First-principles data

r2SCAN on HSE06 geometries predicts that a Si–Nb defect pair (Si_Zr–Nb_Zr) in monoclinic ZrO2 (charge 0, spin 1/2, about C1 symmetry, nucleus: Nb with 7 O at 2.00 to 2.51 Å, part of the defect and with the most spin) (remark: transition-metal guests' couplings missed their lab check; much of the isotropic part may be the PAW potential's error; the PAW potential put a test molecule's isotropic part far off; the orbital term is left out, and may be large; in a test radical the isotropic part was over 25% off the all-electron value) has an A_iso(⁹³Nb) of -271 MHz.
PBEsol on HSE06 geometries gives a Nb–Lu defect pair (Nb_Hf–Lu_Hf) in monoclinic HfO2 (charge +1, spin 1/2, about C1 symmetry, nucleus: Nb with 7 O at 1.89 to 2.25 Å, part of the defect, 3.7 Å from the atom with the most spin) (remark: transition-metal guests' couplings missed their lab check) an A_iso(⁹³Nb) of -3.08 MHz and a dipolar ⁹³Nb hyperfine coupling T (A∥ = A_iso + 2T) of 0.19 MHz.